CuPt9Cr2 (P4/mmm) by PBEsol => density of states within about 0.4 eV of the Fermi level 1.109 states/eV per atom, spin polarisation near the Fermi level 36.29 %, largest spin moment on one atom 2.460 μB
Ni3Mn3Fe (P1), lattice fixed to that of FeMn3Pd3 by r²SCAN => density of states within about 0.4 eV of the Fermi level 0.910 states/eV per atom, largest spin moment on one atom 3.899 μB
SnZn2Co3 (P-3m1) by PBEsol => density of states within about 0.2 eV of the Fermi level 0.470 states/eV per atom
Ni7PtCoFe3 (Pmmm), (001) in-plane biaxial strain of -0.5% by HSE12s => net moment 1.54 μB per atom
CH7N7O4 (Pc), external pressure of 4.5 GPa by HSE06+D3 => calculated band gap 3.09 eV
Fe3LaSr2O9 (P-3m1), (0001) in-plane biaxial strain of +0.5% by PBEsol => volume 11.0 Å³ per atom
ordered Zn0.75Hg0.25S0.75Te0.125Se0.125 (Imm2), biaxially strained by +1.6% in the (001) plane, cell otherwise fixed by r²SCAN => hole mass (harmonic mean over directions) 0.290 m_e, energy relative to the unstrained cell 4.702 meV/atom, mean in-plane stress, positive in tension 2.152 GPa
Ag3K3SbAs (R3m), external pressure of 3 GPa by GW (G0W0@HSE06) => calculated band gap 1.70 eV
Sn2HfS5Se (Cm), external pressure of 0.5 GPa by HSE06 => calculated smallest direct gap 1.863 eV
V4MnMo3 (P4/mmm), P4/mmm order with 50% unlike pairs by r2SCAN-L => density of states within about 0.4 eV of the Fermi level 0.728 states/eV per atom
HgMgS2 (R3m) by r²SCAN => volume 24.3 Å³ per atom
Hf2Ni3Si4 (P-3m1) by r²SCAN => reflectance at 589 nm 48.95 %, refractive index at 589 nm 3.816, extinction coefficient at 589 nm 2.589, refractive index at 193 nm 1.705, extinction coefficient at 193 nm 2.801